Simulation summary

Crystal & Symmetry & Case & Functional & Remark & Result \\
\hline
LiSi6N4(010) surface & Cc & - & DFT (r2SCAN) & - & valence band maximum below the vacuum level 5.06 eV \\
Tl2Al2W3MoO16 & P3m1 & fluorine at the oxygen position (FO) & the study of a defect in HSE06 (with r²SCAN+rVV10's lattice and size correction) & - & EC − ED of the dopant (HSE06) 1.99 eV; defect acceptor ionization energy EA − EV calculated with HSE06 4.48 eV; HSE06-calculated depth ΔE of the deepest defect level from the closer of Ec and Ev 1.99 eV \\
Rb2PdTe2(130) surface & Immm & - & r²SCAN+rVV10 & - & E_surf 0.44 J/m² \\
Bi2MgS4 & Fd-3m & - & r²SCAN+rVV10 & - & modulus of rigidity (G) 20 GPa; elastic modulus (E) 53 GPa \\
Ni16CrSi7O32 & P-43m & - & r²SCAN+U & - & cell volume per atom 9.4 Å³ per atom \\
Hf2Te & P63/mmc & face: (0 0 1) & DFT (r2SCAN) & with most of the surface rearranged & area-weighted mean surface energy from the Wulff construction 1.19 J/m²; Wulff area fraction of the main facet family 34 %; flatness of the equilibrium crystal shape 1.03; degree of elongation of the equilibrium particle shape 1; sphericity of the Wulff shape 0.95; E_f of a 5 nm nanoparticle -0.275 eV atom⁻¹ \\
Zr2ZnGa5(118) surface & I4/mmm & - & DFT (r2SCAN) & - & E_surf 1.19 J/m² \\
RbSc3Th2Se6 & P-3m1 & - & DFT (r2SCAN) & - & calculated band gap 0.00 eV \\